Task: estimate the PBEsol result for Ti3Ir2Ge3 [P-62m, No. 189].
Answer: formation enthalpy -0.68 eV/atom

Task: estimate the r²SCAN result for RhCu4 [I4/m].
Answer: formation enthalpy 0.02 eV/atom

Task: estimate the SOGGA11 result for BaRhAg2 [R3m].
Answer: formation enthalpy -0.11 eV/atom

Q: What does PET-OMat-S (machine-learned potential) give for In2Ga2AsBi3 [Pmm2]?
A: The formation enthalpy is 0.00 eV/atom.

Task: estimate the r2SCAN-L result for RuAg [P3m1, No. 156] (remark: doubtful: it includes the strain energy of another functional's geometry).
Answer: formation enthalpy 0.33 eV/atom

Task: estimate the r²SCAN result for ordered Ba0.5Ca0.5VNiSb2 [C222, No. 21].
Answer: formation enthalpy -0.48 eV/atom

Task: estimate the r²SCAN result for BeCu4S4Te [R3m].
Answer: formation enthalpy -0.40 eV/atom

Task: estimate the PET-OMAD-S (machine-learned potential) result for NbVW2 [F-43m, No. 216].
Answer: formation enthalpy -0.05 eV/atom

Q: What does HSE06 give for In4GaP4Bi [Imm2, No. 44]?
A: The formation enthalpy is -0.24 eV/atom.

Task: estimate the r2SCAN+SOC result for In3P2 [P-3m1, No. 164].
Answer: formation enthalpy 0.02 eV/atom

Task: estimate the rVV10 result for WVTe4 [P-6m2, No. 187].
Answer: formation enthalpy -0.10 eV/atom

Task: estimate the LDA result for IrGe2 [Pnnm].
Answer: formation enthalpy -0.27 eV/atom

Task: estimate the r2SCAN+D3(BJ) result for YZrN2 [P4/mmm, No. 123].
Answer: formation enthalpy -2.01 eV/atom

Q: What does r2SCAN+rVV10 give for Cs2PbMnBr6 [P-3m1, No. 164]?
A: The formation enthalpy is -1.72 eV/atom.

Q: What does OFR2 give for Sr2AgIn3 [Cm, No. 8] (remark: doubtful: it includes the strain energy of another functional's geometry)?
A: The formation enthalpy is -0.49 eV/atom.

Task: estimate the r2SCAN+rVV10 result for CuAu2Zn [P4mm, No. 99].
Answer: formation enthalpy -0.12 eV/atom

Q: What does r²SCAN give for Fe2Pd [Cmmm, No. 65] (remark: doubtful: it relaxed to a cell whose proportions differ from the given one's by over 8%)?
A: The formation enthalpy is -0.03 eV/atom.

Task: estimate the SevenNet-0 (machine-learned potential) result for Cu2In2SO3 [Cm, No. 8].
Answer: formation enthalpy -0.92 eV/atom

Task: estimate the HSE06 result for gallium orthoniobate [I-4, No. 82] (remark: doubtful: it includes the strain energy of another functional's geometry).
Answer: formation enthalpy -2.45 eV/atom

Q: What does SOGGA give for ordered Hg0.5Zn0.5SnS2 [C2/m, No. 12]?
A: The formation enthalpy is -0.38 eV/atom.

Task: estimate the PET-OMat-S (machine-learned potential) result for aluminum monophosphide [P4_2/mnm, No. 136].
Answer: formation enthalpy -0.57 eV/atom
Measurements on AlP (zinc blende, F-43m) find a formation enthalpy of -167 kJ/mol (298 K).

Q: What does LDA give for CdIn2SnAs4 [I-42m, No. 121]?
A: The formation enthalpy is -0.15 eV/atom.

Task: estimate the r2SCAN+SOC result for Mo2TiSi3 [Amm2, No. 38].
Answer: formation enthalpy -0.37 eV/atom

Task: estimate the PBEsol result for CdHgZn4Se2Te4 [P2, No. 3].
Answer: formation enthalpy -0.30 eV/atom

Task: estimate the SOGGA result for SrMgAg2AlIn [C2/m, No. 12].
Answer: formation enthalpy -0.24 eV/atom

Q: What does r²SCAN give for SrPdAu4 [F-43m, No. 216]?
A: The formation enthalpy is -0.44 eV/atom.

Q: What does HSE06 give for Co2In3 [P-3m1, No. 164] (remark: doubtful)?
A: The formation enthalpy is 0.00 eV/atom.

Q: What does MACE-MPA-0 (machine-learned potential) give for Al2CS [I-42d]?
A: The formation enthalpy is -0.61 eV/atom.

Task: estimate the r2SCAN+rVV10 result for TaGa [Cmcm, No. 63].
Answer: formation enthalpy -0.28 eV/atom

Q: What does r²SCAN give for Ba3Mg4O7 [Immm, No. 71]?
A: The formation enthalpy is -2.39 eV/atom.

Q: What does HSE06 give for ordered Y2Al0.5Ga0.5Si2 [C2/m, No. 12]?
A: The formation enthalpy is -0.80 eV/atom.

Q: What does WC give for scheelite-type BaMoO4 [I41/a] (remark: doubtful: it includes the strain energy of another functional's geometry)?
A: The formation enthalpy is -2.59 eV/atom.
Experimentally, it has a formation enthalpy of -370 kcal/mol (298 K).